DFT results

F4LiMn (C2/m) / r2SCAN+rVV10 / net magnetization 0.0 μB per atom